First-principles data

non-crystalline In-Ga oxide of metal composition In:Ga = 1:2, Ga atom (bonded to 5 O; to 4 O without the defect; 2.37 Å from the defect) at an O vacancy (charge +2; the missing O was bonded to 1 In and 2 Ga; nearest metals In at 2.1 Å, Ga at 2.2 Å, Ga at 2.4 Å, Ga at 3.0 Å and Ga at 3.7 Å)
functional: DFT (r2SCAN)
remark: not checked against measurements; a learned potential made the glass; includes a lasting rearrangement of the glass; without the cell's charged background, about 0.2 eV higher per unit of positive charge; with the core hole its sign may differ
Ga 1s binding energy shift in the initial-state approximation, relative to the Ga mean in the pristine film: 0.21 eV
change in the atom's initial-state Ga 1s binding energy on introducing the defect: 0.56 eV

the reaction SiH3N(CH3)2* → N(CH3)2* + SiH3* on Si-terminated CoSi2(111) precovered with 5.4 Co per nm², 1.12 nm² cell
functional: harmonic transition-state theory on rev-vdW-DF2
remark: this method missed its lab check on clean surfaces' barriers; an adsorbed state may be short-lived; it may split as it lands; may be too fast, as any rise to the separated fragments isn't counted
log10 of the rate constant of the forward reaction in s⁻¹ at 200 °C: -0.6
log10 of the rate constant of the forward reaction in s⁻¹ at 300 °C: 1.9
log10 of the rate constant of the forward reaction in s⁻¹ at 400 °C: 3.7

one Si atom on free-standing graphene with a four-atom hole (one C and its three neighbours)
functional: r²SCAN+rVV10
remark: r2SCAN+rVV10 missed the one such barrier measured; bonds of the sheet break open; only between two bound sites, not for getting free; leaving the opening costs more
barrier to cross the sheet from the site where it first adsorbs: 0.72 eV

Ta(NtBu)(NEt2)3 adsorbed on a free monolayer of WSe2, molecular adsorption, coverage 0.66 nm⁻²
functional: rev-vdW-DF2//r²SCAN+rVV10
remark: not checked against measurements
E<sub>slab</sub>+ads − E<sub>slab</sub> − E<sub>ads</sub>,free: -0.92 eV

cubic yttrium oxide, Sb dopant on an Y site (Sb<sub>Y</sub>), 6-fold O-coordinated Y site, mean distance 2.28 Å, total magnetic moment 1 μB for q = -3 and 0 μB for q = -4
functional: hybrid DFT (HSE06)
remark: it has rearranged away from the named sites; one charge is never the lowest (negative U); the same atoms are lower as another defect
mass-weighted atomic displacement between the relaxed -3 and -4 charge states: 3.16 amu^½ Å
max. atomic displacement, -3/-4: 0.23 Å

polar o-phase (Pca21) HfO<sub>2</sub> (011) film with 8 layers of metal ions and vacuum on both sides, polar axis along c, 3 H<sub>2</sub>O adsorbed on each surface and 1 H⁺ transferred from the positive to the negative surface per 37 Å² cell
functional: LDA on r²SCAN+rVV10 geometries
remark: not checked against measurements; the bare film is only metastable
ΔE<sub>ads</sub> per cell for H<sub>2</sub>O on the clean film (negative for exothermic adsorption): -11.551 eV

cubic AlSc [Pm-3m, No. 221], Pt dopant on an Al site (Pt<sub>Al</sub>), chemical potentials bounded by the elemental phases or spontaneous vacancy formation, competing compounds not considered
functional: DFT (r2SCAN)
remark: not checked against measurements
solution energy of Pt under Sc-rich conditions, relative to bulk Pt: -2.39 eV
solution energy of Pt under Al-rich conditions, relative to bulk Pt: -1.40 eV

hydroxylated α-Al<sub>2</sub>O<sub>3</sub>(0001) surface with 15.3 bridging OH groups per nm², band of the bend of OH bonded to two Al (the highest in wavenumber of 4 such; one mode per cell) at the reacting site after the step O-H* + Si(nPr)Cl3 → O-Si(nPr)Cl2* + HCl, cell area 1.4 nm²
functional: rev-vdW-DF2
remark: such values missed their lab check in r2SCAN+rVV10; the product may have lower forms
harmonic vibrational frequency: 1077 cm^-1

cubic ZrC (zirconium carbide) [Fm-3m, No. 225], In diffusion via vacancies, Zr sublattice, paired with V_Zr, rich limits at the elemental references or the onset of spontaneous vacancy formation, other compounds not considered
functional: DFT (r2SCAN)
remark: this method missed its lab check; a lower path may be missing; diffusion in real samples may be far faster
E<sub>a</sub> for diffusion, equilibrium c<sub>v</sub>, Zr-rich: 9.93 eV
E<sub>a</sub> for diffusion, equilibrium c<sub>v</sub>, C-rich: 8.79 eV

a-SiO<sub>2</sub> terminated by OH at an areal density of 4.1 nm⁻², band of the antisymmetric C-H stretch of CH2 bonded to C and N (mixed with the antisymmetric C-H stretch of CH3 bonded to N; one mode per cell) at the reacting site after the step (O)2Hf(NEtMe)2* + H2O → (O)2Hf(NEtMe)(OH)* + HNEtMe (earlier: Hf(NEtMe)4 binds at O-H and loses NEtMe as HNEtMe, then the grafted group loses NEtMe as HNEtMe to another O-H), cell area 1.5 nm²
functional: r²SCAN+rVV10
remark: such values missed their lab check in r2SCAN+rVV10; one small patch, and a learned potential made the glass; the product may have lower forms
harmonic vibrational frequency: 3019 cm^-1
fundamental frequency in the Morse oscillator model: 2886 cm^-1
harmonic frequency with H replaced by D: 2240 cm^-1

non-crystalline In–Ga–Zn oxide with [In]:[Ga]:[Zn] = 3:1:1, O atom (bonded to 2 In and 2 Zn; 2.36 Å from the defect) at an O vacancy with one H 2.7 Å away (charge -1; as H on metal; the missing O was bonded to 4 In; the metals nearest to the vacant site are In at 1.9 Å, In at 2.3 Å, In at 2.6 Å, In at 2.7 Å and In at 2.8 Å)
functional: DFT (r2SCAN)
remark: such values missed their lab check; a learned potential made the glass; it may ionize in a larger cell; metals trap two of the electrons, and in HSE06 such forms are almost never as stable as charge +1; the sign means little, as η is near 1
nuclear quadrupole coupling constant C_Q of ¹⁷O: -1.96 MHz
asymmetry η<sub>Q</sub> of the quadrupole coupling tensor: 1

rutile tin dioxide, Zn-Sb pair (Zn<sub>Sn</sub>–Sb<sub>Sn</sub>), charge 0, spin 1/2, about Cs symmetry, nucleus: Sn with 6 O at 2.06 to 2.08 Å, 4.8 Å from the atom with the most spin, mean of 2 alike
functional: PBEsol on HSE06 geometries
atomic spin population (Voronoi partitioning): 0.000 electrons